DFT results

Q: What does HSE06 give for rhombohedral AuAg3In intermetallic (space group R3m)?
A: The electronic DOS in a window of about ±0.2 eV centered on the Fermi energy is 0.285 states/eV per atom.

Task: estimate the HSE06 result for tetragonal V2WRh intermetallic (space group P4/mmm).
Answer: electronic DOS in a window of about ±0.2 eV centered on the Fermi energy 0.874 states/eV per atom

Task: estimate the HSE12s result for the (11-20) surface plane of rhombohedral Fe2Co2Ni intermetallic (space group R3m) (film thickness 3.7 Å).
Answer: electronic DOS in a window of about ±0.2 eV centered on the Fermi energy 0.148 states/eV per atom, spin polarization near the Fermi level 96.06 % and highest spin magnetic moment among all atomic sites 3.436 μB

Task: estimate the rev-vdW-DF2 result for hexagonal MgPt2Ga intermetallic (space group P6_3/mmc).
Answer: electronic DOS in a window of about ±0.2 eV centered on the Fermi energy 0.347 states/eV per atom

Task: estimate the HSE06 result for the (110) surface of TaRh5Ga4 (space group P4/mmm) (4.1 Å film).
Answer: electronic DOS in a window of about ±0.2 eV centered on the Fermi energy 0.255 states/eV per atom

Task: estimate the LDA result for the (100) surface plane of orthorhombic Rh5Al intermetallic (space group Cmmm) (film thickness 11.3 Å).
Answer: electronic DOS in a window of about ±0.2 eV centered on the Fermi energy 1.344 states/eV per atom

Q: What does r2SCAN give for the (0001) surface plane of rhombohedral Nb2W5 intermetallic (space group R-3m) (film thickness 6.4 Å)?
A: The electronic DOS in a window of about ±0.2 eV centered on the Fermi energy is 0.988 states/eV per atom.

Task: estimate the LDA result for the (100) surface plane of monoclinic Nb4Au intermetallic (space group C2/m) (film thickness 20.2 Å).
Answer: electronic DOS in a window of about ±0.2 eV centered on the Fermi energy 1.104 states/eV per atom

Q: What does r2SCAN give for the (001) surface plane of orthorhombic VFePt2 intermetallic (space group Pmmn) (film thickness 9.4 Å) (remark: doubtful)?
A: The electronic DOS in a window of about ±0.2 eV centered on the Fermi energy is 0.608 states/eV per atom, the spin polarization near the Fermi level is -46.86 % and the highest spin magnetic moment among all atomic sites is 3.268 μB.

Q: What does HSE06 give for the (11-20) surface plane of rhombohedral YScPd4Sn2 intermetallic (space group R-3m) (film thickness 6.9 Å)?
A: The electronic DOS in a window of about ±0.2 eV centered on the Fermi energy is 0.347 states/eV per atom.

Task: estimate the HSE12s result for the (001) surface of NbRh8 (space group I4/mmm) (7.6 Å film).
Answer: electronic DOS in a window of about ±0.2 eV centered on the Fermi energy 0.994 states/eV per atom

Q: What does PBEsol give for BaHfAu2Ga2 (space group P-6m2)?
A: The electronic DOS in a window of about ±0.2 eV centered on the Fermi energy is 0.502 states/eV per atom, the polycrystalline shear modulus in the Voigt-Reuss-Hill approximation is 37.70 GPa, the Young's modulus E in the Hill approximation is 98.10 GPa, the elastic stiffness coefficient c11 is 175.8 GPa, the elastic stiffness coefficient c12 is 87.94 GPa and the elastic stiffness coefficient c13 is 34.16 GPa.

Q: What does HSE06 give for the (100) surface of Zr8Au (space group I4/mmm) (4.8 Å film)?
A: The electronic DOS in a window of about ±0.2 eV centered on the Fermi energy is 0.987 states/eV per atom.

Task: estimate the LDA result for the (100) surface plane of tetragonal PdPtGe (palladium platinum germanide) (space group I-4m2) (film thickness 9.9 Å).
Answer: electronic DOS in a window of about ±0.2 eV centered on the Fermi energy 0.451 states/eV per atom

Task: estimate the HSE06 result for rhombohedral Pd2AuSn4 intermetallic (space group R-3m).
Answer: electronic DOS in a window of about ±0.2 eV centered on the Fermi energy 0.297 states/eV per atom

Task: estimate the vdW-DF2 result for the (100) surface plane of orthorhombic CaAu2Al intermetallic (space group Pnma) (film thickness 11.2 Å).
Answer: electronic DOS in a window of about ±0.2 eV centered on the Fermi energy 0.481 states/eV per atom

Q: What does r2SCAN give for the (001) surface of Ba3Pd3Cu (space group C2/m) (14.9 Å film)?
A: The electronic DOS in a window of about ±0.2 eV centered on the Fermi energy is 0.306 states/eV per atom.

Q: What does TM give for the (110) surface plane of cubic MgScCu2 intermetallic (space group Fm-3m) (film thickness 8.9 Å)?
A: The electronic DOS in a window of about ±0.2 eV centered on the Fermi energy is 0.760 states/eV per atom.

Task: estimate the PBEsol result for a (001)-cut slab of La3Pt2Cu4 intermetallic (t_film ≈ 8 Å, surface ∥ parent {10-11}_hex, Au replacing the outermost Cu).
Answer: electronic DOS in a window of about ±0.2 eV centered on the Fermi energy 0.546 states/eV per atom

Q: What does r²SCAN+rVV10 give for the (11-20) surface of CaLaNi4Ge2 (space group P-6m2) (4.1 Å film)?
A: The electronic DOS in a window of about ±0.2 eV centered on the Fermi energy is 0.834 states/eV per atom.

Q: What does HSE06 give for the (11-20) surface of Mg2B (space group P-3m1) (9.4 Å film)?
A: The electronic DOS in a window of about ±0.2 eV centered on the Fermi energy is 0.329 states/eV per atom.

Task: estimate the LDA result for the (11-20) surface of Sc2SbS (space group R3m) (7.4 Å film).
Answer: electronic DOS in a window of about ±0.2 eV centered on the Fermi energy 0.498 states/eV per atom

Q: What does WC give for the (100) surface plane of tetragonal TaRhNiCu intermetallic (space group I-4m2) (film thickness 5.7 Å)?
A: The electronic DOS in a window of about ±0.2 eV centered on the Fermi energy is 0.968 states/eV per atom.

Q: What does r²SCAN+SOC give for the (10-10) surface plane of hexagonal LaPdIn intermetallic (space group P-62m) (film thickness 13.1 Å)?
A: The electronic DOS in a window of about ±0.2 eV centered on the Fermi energy is 0.750 states/eV per atom.